Simulation summary

ZnInGaO4 in R3m, Sr on Ga's site, in the growth that favours it most, with chemical potentials relative to the elements of -5.3 eV for Sr and -3.76 eV for Ga by r²SCAN with HSE06 band edges (remark: not converged with the cell's size; not checked against measurements) => formation energy with Fermi level at valence band top (charge +1) 3.92 eV, formation energy with Fermi level at valence band top (charge -1) 4.31 eV, formation energy with Fermi level in mid gap 2.80 eV